DFT results

Crystal & Symmetry & Functional & Result \\
\hline
cubic HfRu₂Si & Fm3̄m, No. 225 & HSE06 + spin-orbit coupling & number density of carriers of each sign without doping at 600 K 4.3e+16 cm^-3; number density of carriers of each sign without doping at 900 K 1.1e+18 cm^-3 \\
tetragonal In₃Cs₂ & I4/mmm, No. 139 & HSE06 + spin-orbit coupling & number density of carriers of each sign without doping at 300 K 6.3e+17 cm^-3; number density of carriers of each sign without doping at 600 K 8.1e+18 cm^-3; number density of carriers of each sign without doping at 900 K 2.6e+19 cm^-3 \\
LaInPO & R-3m & r²SCAN + spin-orbit coupling & number density of carriers of each sign without doping at 900 K 3.6e+15 cm^-3 \\
tetragonal InMg₂CuS₄ & I4̄2m, No. 121 & r²SCAN + spin-orbit coupling & number density of carriers of each sign without doping at 900 K 1.4e+16 cm^-3 \\